{"compound": "ordered Cs0.5K0.5CaBi", "space_group": "P4mm", "method": "DFT-PBEsol", "bulk modulus K [GPa]": 17}
{"compound": "Sc2Re2BC2", "space_group": "P1", "method": "SevenNet-0 (machine-learned potential)", "bulk modulus K [GPa]": 161}
{"compound": "ZrTiCoSi2", "space_group": "I-4m2", "method": "DFT-r2SCAN", "bulk modulus K [GPa]": 151}
{"compound": "LiVPtHg", "space_group": "F-43m", "method": "optB88-vdW", "bulk modulus K [GPa]": 131}
{"compound": "C7H5As", "space_group": "Pc", "method": "HSE06+D3", "bulk modulus K [GPa]": 7}
{"compound": "half-Heusler URhSb", "method": "DFT-PBEsol", "bulk modulus K [GPa]": 134}
{"compound": "TiV5Mo2", "space_group": "I4/mmm", "method": "MACE-MPA-0 (machine-learned potential)", "bulk modulus K [GPa]": 188}
{"compound": "Pt3ZrO", "space_group": "Pm-3m", "system": "using the Ti3ZrO cell parameters", "method": "MACE-MPA-0 (machine-learned potential)", "bulk modulus K [GPa]": 225}
{"compound": "KTcCl6", "space_group": "R-3m", "method": "PET-MAD-S 1.6 (machine-learned potential)", "bulk modulus K [GPa]": 19}
{"compound": "HfMo3V2N6", "space_group": "P3m1", "method": "MACE-MPA-0 (machine-learned potential)", "bulk modulus K [GPa]": 333}
{"compound": "Ba2BiCl", "space_group": "R-3m", "method": "DFT-PBEsol", "bulk modulus K [GPa]": 21}
{"compound": "Ta3TiW2C3", "space_group": "P3m1", "method": "DFT-r2SCAN", "remark": "doubtful: the cell is unstable against strain in DFT", "bulk modulus K [GPa]": 271}